DFT results

## MnGa<sub>2</sub>S<sub>2</sub>Se<sub>2</sub> in P1, #1
HSE results
B<sub>0</sub>: 39 GPa